Computed values

r²SCAN+rVV10 with HSE06 band edges gives Al(001) on Li-ended LiAlO2(101) (γ-LiAlO2 structure) an n-type SBH of 2.68 eV. r²SCAN+rVV10 with HSE06 band edges predicts that P63/mmc Cr2AlC(0001) on P-6m2 InSe(0001) (remark: this method failed a lab check: a barrier's change between two metals on one substrate) has an n-type SBH of 0.654 eV and a p-type SBH of 0.447 eV. r²SCAN+rVV10 with HSE06 band edges gives P6/mmm NdGa2(10-12) on Pm-3m RbCaF3(100) (remark: this method failed a lab check: a barrier's change between two metals on one substrate; 4f levels left out) an n-type SBH of 1.12 eV and a p-type SBH of 7.60 eV. r²SCAN+rVV10 with HSE06 band edges predicts that the Cu (111) [Fm-3m]/Y2Si2O7 (110) [C2/m] interface (remark: this method failed a lab check: a barrier's change between two metals on one substrate) has an n-type SBH of 2.47 eV and a p-type SBH of 4.14 eV. r²SCAN with HSE06 band edges predicts that SrSi on Si(001) has an n-type SBH of 0.393 eV and a p-type SBH of 0.726 eV. r²SCAN+rVV10 with HSE06 band edges predicts that the Rh (111)–LaScO3 (001) (orthorhombic perovskite structure) interface has an n-type SBH of 2.73 eV. r²SCAN with HSE06 band edges predicts that a MoSi2/Ga2AsSb (110) stack (remark: this method failed a lab check: a barrier's change between two contacts on one III–V crystal; this method failed a lab check: a barrier's change between two nitrides or other such compounds on Si or Ge) has an n-type SBH of 0.0856 eV and a p-type SBH of 0.326 eV. r²SCAN+rVV10 with HSE06 band edges predicts that the ThTe (110) [Pm-3m]/CsPbF3 (110) [Pm-3m] interface (remark: this method failed a lab check: a barrier's change between two metals on one substrate) has an n-type SBH of 1.07 eV and a p-type SBH of 1.69 eV.